Crystal	Space group	System	Functional	Remark	Result
PtSe	R3m	+2% biaxial strain in the (0001) plane	PBEsol	without LO-TO splitting	highest optical phonon frequency at Γ 224 1/cm
SrCaLa$_{4}$C$_{2}$Sn$_{2}$	I4/mmm, tetragonal	-	HSE06	-	formation energy from the elements -0.49 eV atom⁻¹
ZnCdGa$_{4}$O$_{8}$	C2/m, monoclinic	-	PBEsol	-	formation energy from the elements -1.69 eV atom⁻¹
HgSnSe	Cmme, orthorhombic	-	HSE06	-	calculated energy band gap 0.00 eV